Calculated properties

Crystal; Symmetry; System; Functional; Defect relaxation volume (216-site supercell) [Å3]; Nearest defect atom–Si distance [Å]; off-center displacement of the C defect atom [Å]; Q_Bader(C), defect atom [e]
HfSi2; Cmcm, No. 63; C dopant on a Si site (C_{Si}), the 4c Si site whose nearest neighbor is Si at 2.39 Å; r2SCAN; -10.2; 2.04; 0.30; -2.04